Calculations on Mo_i in amorphous Zr₂Al₂O₇ (charge +1, Fermi level at mid-gap, mean over cells' lowest sites) with HSE06 on r²SCAN geometries (remark: not checked against measurements; a learned potential made the glass) yield a solution energy referenced to the isolated Mo atom of -2.90 eV.